Zn16Sn8Si8P31H [P1, No. 1]
functional: r2SCAN
ρ_calc: 3.99 g cm⁻³
energy relative to the most stable decomposition products: 27 meV/atom
cohesive energy Ec: 3.34 eV per atom

GdBeAlO4 [Pnma, No. 62]
functional: r2SCAN
net magnetization: 0.0 μ_B/atom

GaVI2Br [Cmcm, No. 63], (010) face
functional: band alignment (HSE06, as a correction to r2SCAN+rVV10)
remark: about 0.6 eV less on a face of like energy; the crystal distorts in a learned potential
HSE06 hole injection barrier from silicon at the most stable surface: 0.68 eV

NaHoO2 [R-3m, No. 166]
functional: HSE06
remark: 4f levels left out
computed minimum direct energy gap: 5.87 eV